Crystal; Space group; Case; Theory; Remark; Computed bandgap energy [eV]
NbS8SnTi2; C2; sheet, 1 ML; HSE06+D3(BJ); -; 0.00
BiIn4Sb3Sn4; P-43m; -; HSEsol; -; 0.00
CdLiPSe4(100) surface; I-4; d_slab = 15.4 Å; DFT-HSE06; -; 2.90
TlF; -; (010) film, about 9 Å thick, with Cs for the outermost Tl; GW (G₀W₀@r²SCAN); doubtful; 5.56
S7Se3Sn3Zr2; Cm; sheet, 2 ML; HISS; -; 1.87
Mg2SSe; P4/mmm; -; AM05; -; 2.15
NO2Zr8(10-10) surface; P-3m1; d_slab = 11.7 Å; HSE03; -; 0.00
BiZr(100) surface; P4/nmm; d_slab = 11.9 Å; DFT-r2SCAN; -; 0.00
Ba2CaF6(010) surface; Immm; d_slab = 11.9 Å; HISS; -; 5.76
W4SnS10; Cm; -; HSE06+D3(BJ); -; 0.21
Ir2V(101) surface; I41/amd; d_slab = 11.2 Å; DFT-r2SCAN; -; 0.00
Ag2HgGeSe3Te; Cm; (010) surface, 4.2 Å film; DFT-HSE06; -; 2.48
Ba2MgH6; Fm-3m; (111) surface, 13.8 Å film; DFT-HSE06; -; 3.56
Cu2MgSSe3Si(010) surface; Cm; d_slab = 11.9 Å; DFT-HSE06; -; 2.62
V4Cr; R-3m; (10-11) surface, 6.9 Å film; DFT-HSE06; -; 0.00
GeLi2RaSe4(100) surface; I-42m; d_slab = 10.5 Å; DFT-HSE06; -; 2.70